First-principles data

Within r2SCAN+U, Sr4Ta3VO12 in Im-3m is found to have an average interband dielectric loss factor ε″ over the 800–2500 nm band of 3.8. Ca2CuIn6Sn2 in P4/mmm was studied in r²SCAN, where its average interband dielectric loss factor ε″ over the 800–2500 nm band equals 58. YRh4Ga3 in R-3m was studied in r²SCAN, where its average interband dielectric loss factor ε″ over the 800–2500 nm band equals 23. Within r2SCAN+rVV10, Y5Sb4Te in I4/m is found to have an average interband dielectric loss factor ε″ over the 800–2500 nm band of 2.7.